Task: estimate the HSE06 on r²SCAN geometries result for an O atom (bonded to 1 In, 1 Ga and 1 Zn; 3.74 Å from the defect) at interstitial H (charge -1; as H on metal; nearest metals In at 1.8 Å, Ga at 2.8 Å, In at 3.1 Å, In at 3.1 Å and Zn at 3.2 Å) in amorphous InGaZnO4 of low density (4.75 g/cm³) (remark: such values missed their lab check; a learned potential made the glass; usually not the lowest form at this charge).
Answer: C_Q(¹⁷O) 5.69 MHz